Calculated properties

At the PET-OMAD-S (machine-learned potential) level, Ta₂WSi₆ (#21) (remark: without LO-TO splitting) shows a top optical phonon of 411 cm⁻¹. At the MACE-MPA-0 (machine-learned potential) level, ordered In₀.₄Al₀.₆P₀.₄As₀.₆ (#8) shows a transverse speed of sound in a polycrystal of 2.803 km/s and an elastic Debye temperature of 321.8 K. At the LAK level, a neutral vacancy on the As sublattice (VAs) in NbSiAs (#129) (24-atom cell) shows a density of states within about 0.4 eV of the Fermi level of 0.274 states/eV per atom. At the PET-OMat-S (machine-learned potential) level, a B dopant on a Si site (BSi) (site 3 of 6) in Si₆Ge₅Sn (#156) (1 in 18) shows a substitution energy of 0.79 eV. According to MACE-MPA-0 (machine-learned potential), Ag substituting for Zn (site 3 of 3) in Mg2Zn3Te5 (Cm) (1 in 9) has a substitution energy of 0.86 eV. According to DFT (LDA), a neutral vacancy on the N sublattice (VN) (site 4 of 4) in tin nitride (#159) (28-atom cell) (remark: doubtful) has a net spin moment of the cell of 0.004 μB and a largest spin moment on one atom of 0.000 μB. At the DFT-r2SCAN level, HfNbTiGeO8 (P222) (remark: doubtful: it includes the strain energy of another functional's geometry) shows an energy of formation of -2.90 eV per atom. At the DFT-PBEsol level, a neutral Ti vacancy in TiCuAl4 (I-4m2) (24-atom cell, from the pure elements) (remark: doubtful: it includes the strain energy of another functional's geometry) shows a defect formation energy of 1.73 eV. According to DFT-r2SCAN, the (100) face of D022-TiGa₃ (7.5 Å film) (remark: doubtful: it includes the strain energy of another functional's geometry) has a surface energy of 1.62 J/m². At the r²SCAN+SOC level, the (10-10) face of HfTi₂N₃ (#164) (5.3 Å film) shows a work function of 4.15 eV. According to MACE-MPA-0 (machine-learned potential), ordered In₀.₈Al₀.₂P₀.₈Sb₀.₂ (#8) has a bulk modulus of 66 GPa. According to DFT-PBEsol, a neutral vacancy on the S sublattice (VS) in ordered Cd₀.₇₅Zn₀.₂₅S (#215) (32-atom cell) has a mean outward shift of the defect site's first shell of neighbours of -0.257 Å and a largest shift of a host atom of 0.565 Å. At the MACE-MPA-0 (machine-learned potential) level, a S dopant on a N site (SN) (next to 6 Zr) in ordered Hf₀.₂₅Zr₀.₇₅N (#221) (1 in 32) shows a substitution energy of 2.13 eV. According to DFT-PBEsol, ordered Mg₀.₅Cd₀.₂₅Zn₀.₂₅O (#156) has an elastic constant C13 of 91.80 GPa, an elastic constant C33 of 183.0 GPa, an elastic constant C44 of 30.31 GPa, a Poisson's ratio (Hill average) of 0.367, a longitudinal speed of sound in a polycrystal of 5.915 km/s and a transverse speed of sound in a polycrystal of 2.708 km/s. According to DFT-PBEsol, a neutral vacancy on the Ga sublattice (VGa) in wurtzite gallium nitride (36-atom cell) has a largest spin moment on one atom of 0.441 μB. At the DFT-r2SCAN level, the (100) face of FeCoNi (#107) (3.7 Å film) shows a density of states within about 0.2 eV of the Fermi level of 0.811 states/eV per atom, a spin polarisation near the Fermi level of -62.88 % and a largest spin moment on one atom of 3.039 μB. According to DFT (LDA), the (11-20) face of Mg₂NiZnSn₂ (#160) (6.5 Å film) has a density of states within about 0.2 eV of the Fermi level of 0.475 states/eV per atom. According to rev-vdW-DF2, neutral H at an interstitial site (Hᵢ) in manganese phosphorus trisulfide (#12) (30-atom cell) (remark: doubtful) has a net spin moment of the cell of 0.012 μB and a largest spin moment on one atom of 4.085 μB. According to PET-MAD-S 1.6 (machine-learned potential), Cu substituting for Au (5-fold site) in ThAu2Al2 (Cmme) (1 in 12) has a substitution energy of 0.89 eV. At the revPBE level, a neutral vacancy on the O sublattice (VO) in α-quartz germanium dioxide (27-atom cell, Ge-rich) (remark: doubtful: it includes the strain energy of another functional's geometry) shows a defect formation energy of 0.47 eV. According to DFT-PBE, neutral In on the Al site (InAl) (site 3 of 3) in InGa₂Al₃N₆ (#8) (36-atom cell, from the pure elements) has a defect formation energy of 3.35 eV. At the WC level, the (110) face of alpha-copper indium diselenide (8.2 Å film) shows an electron affinity of 4.19 eV. Experiment gives CuInSe2 (I-42d) an electron affinity of 4.6 eV. According to DFT-PBE, an In dopant on a Ge site (InGe) (site 1 of 2) in ordered Ge₀.₃Si₀.₇ (#5) (1 in 9) has a substitution energy of 1.29 eV. According to DFT-r2SCAN, a Ru dopant on a Fe site (RuFe) in ScFeGe (#157) (1 in 9) has a density of states within about 0.4 eV of the Fermi level of 0.545 states/eV per atom, a spin polarisation near the Fermi level of -30.85 %, a net spin moment of the cell of 20.6 μB and a largest spin moment on one atom of 2.921 μB.